Calculated properties

## diamond cubic silicon, Ga–Co defect pair (Ga_Si–Co_i), charge 0, spin 1, about C3v symmetry, nucleus: Si with 3 Si at 2.35 to 2.36 Å, 1 Ga at 2.45 Å and 1 Co at 2.72 Å, 2.72 Å from the atom with the most spin, mean of 3 alike
PBEsol on HSE06 geometries results
remark: the isotropic part lacks core polarization
isotropic ²⁹Si hyperfine coupling a: -18.3 MHz
axial ²⁹Si hyperfine coupling b (A∥ = a + 2b): -2.96 MHz

## bixbyite yttria, Bi substitutional on Y (Bi_Y), Y site in a shell of 6 O, mean radius 2.28 Å, charge states -3 and -4 with net moments of 1 μB and 0 μB respectively
DD-r2SCAN + one-dimensional multiphonon theory with HSE06 coupling results
remark: one charge is never the lowest (negative U); it has rearranged away from the named sites; the same atoms are lower as another defect; the repulsion is overstated; such values missed their lab check badly, and real capture can be far faster
direct multiphonon capture cross-section at 300 K (electron capture at charge -3): 1.2e-22 cm²

## bixbyite In2O3 [Ia-3], Sn on In's site next to a vacancy of In, on the In site with 6 O neighbours at a mean 2.18 Å and the In site with 6 O neighbours at a mean 2.19 Å, net spin 1 μB at charge -1 and 0 μB at charge -2, in a metastable form at charge -2
HISS results
remark: one charge is never the lowest (negative U); such barriers missed their lab check, and real ones can be far lower
classical capture barrier from the configuration-coordinate curves (electron capture at charge -1): 0.00 eV
Marcus capture barrier (electron capture at charge -1): 0.01 eV

## H diffusion along the coincidence-site-lattice interface between Rh(111) and Ta-terminated WC-structured TaN(0001), lattices matched 16:13 by surface cells, in-plane rotation 13.9°, TaN lattice strained to fit by 1.5% and 1.5%
DFT-r2SCAN results
remark: this method missed its lab check; an idealized interface
migration barrier of the interstitial H (along [-101]): 0.68 eV
migration barrier of the interstitial H (along [1-21]): 0.68 eV

## Hf interstitial in a-Ta4N, largest interstitial voids as initial sites, relaxed, arithmetic mean over sites
RPBE on r2SCAN geometries results
remark: not checked against measurements; a learned potential made the glass
solution energy (against bulk Hf): 0.14 eV

## AlN, layered hexagonal, buckling suppressed by constraint, cation-site dopants Mg (16.7%) and Zr (16.7%), film constrained in plane to the (0001) net of the wurtzite phase, equibiaxial strain -3%, alloy modeled by one Al32Mg8Zr8N48 SQS
r2SCAN+rVV10 results
volume per cation site: 20.36 Å³
c/a ratio: 1.510
mean in-plane stress (positive if tensile): -42.8 GPa

## gas-phase HBr activation by RhH(CO)3 through oxidative addition to yield RhH2Br(CO)3
PBE0-D3(BJ)//ωB97X-D3(BJ) results
remark: the same calculation in ωB97M-V missed its lab check on activation energies
activation enthalpy at 298 K (from separated reactants, singlet path): 8.1 kJ/mol

## N2O* → NO* + N* step on the (0001) facet of Ru precovered with 0.6 p-cymene per nm², 1.59 nm² cell, cymene: p-cymene
harmonic transition-state theory on r2SCAN+rVV10//rev-vdW-DF2 results
remark: the same calculation in rev-vdW-DF2 missed its lab check on clean surfaces' barriers
log10 of the forward rate constant in s⁻¹ (200 °C): 11.8
log10 of the forward rate constant in s⁻¹ (300 °C): 12.0
log10 of the forward rate constant in s⁻¹ (400 °C): 12.1
log10 of the backward rate constant in s⁻¹ (300 °C, per site at unit coverages): -8.4